1. Ag-doped ZnTe (10^16.9 cm⁻³) grown at 620 °C with an anion share of 1: VASP (PBEsol) (remark: in holes, at the solubility limit) log10 of the doping limit per cubic centimeter 20.09
2. orthorhombic HfO4Sn (space group Cmmm, no. 65): r2SCAN+rVV10 highest hole effective mass in any crystal direction 2.06 mₑ, splitting between the top two valence bands at the VBM 0.62 eV, minimum interband spacing to the next-higher band over near-edge electron states 1.92 eV, minimum VB1–VB2 splitting over states near the VBM 0.52 eV